With harmonic transition-state theory on optB88-vdW//rev-vdW-DF2, we obtain for loss of SiH3 from adsorbed Si3H8, giving SiH3SiH2* and SiH3*, on Si-terminated TaSi2(10-12) already carrying 7.9 CH3 per nm² (surface cell area 1.53 nm²) (remark: the same calculation in rev-vdW-DF2 missed its lab check on clean surfaces' barriers; the surface itself rearranges; the layer rearranges into a lower form than its reference; an adsorbed state may be short-lived; it may split as it lands; the layer has a lower arrangement that the search missed; counts from the reactant's rearranged layer; the top may be too high, as its layer is in a higher form than the reactant's; further bonds break past the saddle) a log₁₀ of the forward rate constant k_f (s⁻¹) at 200 °C of -3.3, a log₁₀ of the forward rate constant k_f (s⁻¹) at 300 °C of -1.0 and a log₁₀ of the forward rate constant k_f (s⁻¹) at 400 °C of 0.6. With harmonic transition-state theory on optB88-vdW//rev-vdW-DF2, we obtain for CFO* → CF* + O* on Ir(100) (remark: the same calculation in rev-vdW-DF2 missed its lab check on barriers) a log₁₀ of the forward rate constant k_f (s⁻¹) at 200 °C of 4.6, a log₁₀ of the forward rate constant k_f (s⁻¹) at 300 °C of 5.9, a log₁₀ of the forward rate constant k_f (s⁻¹) at 400 °C of 6.9 and a log10 of the reverse rate constant in s⁻¹ at 300 °C, per site at unit coverages of 6.0.